Computed values

Compound & System & Theory & Remark & Gas-phase electronic part of the Gibbs energy barrier at 25 °C [kJ/mol] & Continuum solvation part of the Gibbs energy barrier at 25 °C [kJ/mol] & Zero-point part of the Gibbs energy barrier at 25 °C [kJ/mol] & Thermal enthalpy part of the Gibbs energy barrier at 25 °C [kJ/mol] & Entropic (-TΔS) part of the Gibbs energy barrier at 25 °C [kJ/mol] \\
\hline
aqueous cleavage of the Si-O bond of Si(OH)-O at a corner of the prism Si6O9, on the edge between its two triangles, whose other corners bear H (a cluster model of SiO2) by acid hydrolysis with H3O⁺ & plus 3 explicit H2O, etchant conc. 1 M, proceeding associatively & ωB97M-V/SMD//B3LYP-D4 & this method missed its lab check; probably too high, as the hydronium must stay beside the bond & 16.7 & 27.7 & 0.1 & -0.3 & 54.8 \\
Si cluster model Si(SiH$_3$)F$_2$-H undergoing Si-H oxidation by aqueous HO$_2$⁻ & microsolvated by 3 additional H2O, c(etchant) = 1 mol/L, oxidation in multiple steps & ωB97M-V/SMD//B3LYP-D4 & this method missed its lab check; probably too high, as this functional overestimates saddles with a long O-O bond & 83.2 & 0.1 & -9.1 & 0.2 & -0.5 \\